DFT-r2SCAN predicts that Ba4CuO4 (Cmc21) has a formation energy from the elements of -2.41 eV/atom.
DFT-PBEsol predicts that tetragonal Ni2Pd11Sn3 (P4/mmm, No. 123) has a formation energy from the elements of -0.37 eV/atom.
r2SCAN+U+rVV10 predicts that orthorhombic NiMo2O7 (Pbcn, No. 60) has a formation energy from the elements of -1.71 eV/atom.
DFT-r2SCAN predicts that NaSbO3 (Ima2) has a formation energy from the elements of -1.43 eV/atom.
DFT-r2SCAN predicts that Co2Pd5PbSeS (I4mm) has a formation energy from the elements of -0.16 eV/atom.
DFT-r2SCAN gives BaLaV2O6 (P4/mmm) a formation energy from the elements of -3.15 eV/atom.
DFT-r2SCAN gives hexagonal strontium fluoride (P-62m, No. 189) a formation energy from the elements of -4.21 eV/atom. As measured, SrF2 (Fm-3m) has a formation enthalpy of -1217.7 kJ/mol (298 K).
DFT-r2SCAN gives triclinic Ti2FeCoSi (P1, No. 1) a formation energy from the elements of -0.51 eV/atom.
r2SCAN+rVV10 gives hexagonal V3Se5 (P6_3/mmc, No. 194) a formation energy from the elements of -0.83 eV/atom.
vdW-DF3-opt2 gives trigonal antimony telluride (P-3m1, No. 164) a formation energy from the elements of -0.10 eV/atom. As measured, Sb2Te3 (rhombohedral, R-3m) has a formation enthalpy of -56.5 kJ/mol (298 K).
r2SCAN+U predicts that orthorhombic NbV2O6 (Pca2_1, No. 29) has a formation energy from the elements of -2.70 eV/atom.
DFT-r2SCAN predicts that monoclinic NiGa2Al2O8 (C2/m, No. 12) (spin-paired calculation) has a formation energy from the elements of -2.25 eV/atom.
DFT-r2SCAN gives tetragonal Li10Rh2H7 (P4/mmm, No. 123) a formation energy from the elements of -0.31 eV/atom.
DFT-r2SCAN predicts that orthorhombic ScAlSiO5 (Pnma, No. 62) has a formation energy from the elements of -3.34 eV/atom.
DFT-r2SCAN predicts that triclinic SrW5Ge3 (P-1, No. 2) has a formation energy from the elements of -0.10 eV/atom.
DFT-HSE06 predicts that tetragonal Mn2TiO6 (P4_2/mnm, No. 136) has a formation energy from the elements of -2.13 eV/atom.